DFT results

r²SCAN gives orthorhombic CsCuO in No. 63 a formation energy from the elements of -1.08 eV per atom. r²SCAN gives AgIn2AsS2 in I-4m2 a formation energy from the elements of -0.49 eV per atom. r²SCAN gives cubic Sc₂MnH₆ in No. 225 a formation energy from the elements of -0.53 eV per atom. r2SCAN+rVV10 gives hexagonal Bi₃OTe₃ in No. 176 a formation energy from the elements of -0.39 eV per atom. r²SCAN gives tetragonal CaAg₂Au₄ in No. 139 a formation energy from the elements of -0.38 eV per atom. r2SCAN+U predicts that triclinic Cu₂Cd₃(PO₄)₄ in No. 1 has a formation energy from the elements of -1.87 eV per atom. r²SCAN predicts that Cr3Si-type V₃As has a formation energy from the elements of -0.53 eV per atom. revTPSS gives K2NiF4-type distrontium ruthenate a formation energy from the elements of -2.14 eV per atom. r2SCAN+rVV10 predicts that cubic Cu₃TiTe₄ in No. 215 has a formation energy from the elements of -0.37 eV per atom. r²SCAN gives cubic La₄S₃ in No. 220 a formation energy from the elements of -1.90 eV per atom. r2SCAN+rVV10 gives tetragonal MgGaAlSe₄ in No. 82 a formation energy from the elements of -1.04 eV per atom. vdW-DF3-opt2 predicts that trigonal Mg₂Ga₂S₅ in No. 164 has a formation energy from the elements of -1.09 eV per atom.